According to DFT-PBEsol, Ag7Cu3 (space group C2/m, No. 12) has a density of states N(E) averaged over approximately E_F ± 0.2 eV of 0.264 states/eV per atom.